DFT results

According to r2SCAN+rVV10, one Ar atom in amorphous Ga2O3 network (at rest in the deepest energy well of a single cell, centered 2.62 Å from the closest atom of the undisturbed matrix, with a closest contact of 2.85 Å between Ar and O) (remark: a learned potential made the glass) has a highest harmonic vibrational wavenumber of the guest in the rigid glass of 160 cm-1, a harmonic wavenumber ν̃ of the 2nd highest guest mode in a rigid glass matrix of 150 cm-1 and a harmonic vibrational frequency of the guest's 3rd highest mode with the glass atoms frozen of 90 cm-1.
At the r2SCAN+rVV10 level, one CH4 molecule in amorphous As2Se3 (at one cell's lowest site, centred 2.57 Å from the nearest atom of the undisturbed glass, closest contact H to Se 2.80 Å, at rest) (remark: a learned potential made the glass) shows a harmonic vibrational frequency of the guest's 13th highest mode with the glass atoms frozen of 150 cm-1, a harmonic vibrational frequency of the guest's 14th highest mode with the glass atoms frozen of 130 cm-1 and a harmonic vibrational frequency of the guest's 15th highest mode with the glass atoms frozen of 110 cm-1.
According to r2SCAN+rVV10, one Kr atom in amorphous Y2Si2O7 network (at one cell's bottleneck, in a ring of 4 Y, 2 Si and 6 O atoms, centred 1.39 Å from the nearest atom of the undisturbed glass, closest contact Kr to O 2.71 Å, at the transition state) (remark: a learned potential made the glass; bonds of the glass change; a lower path may be missing) has a highest harmonic vibrational wavenumber of the guest in the rigid glass of 190 cm-1 and a harmonic wavenumber ν̃ of the 2nd highest guest mode in a rigid glass matrix of 140 cm-1.
According to r2SCAN+rVV10, one He atom in amorphous MgAl2O4 network (at rest in the deepest energy well of a single cell, centered 2.48 Å from the closest atom of the undisturbed matrix, with a closest contact of 2.54 Å between He and O) (remark: a learned potential made the glass) has a highest harmonic vibrational wavenumber of the guest in the rigid glass of 390 cm-1, a harmonic wavenumber ν̃ of the 2nd highest guest mode in a rigid glass matrix of 270 cm-1 and a harmonic vibrational frequency of the guest's 3rd highest mode with the glass atoms frozen of 150 cm-1.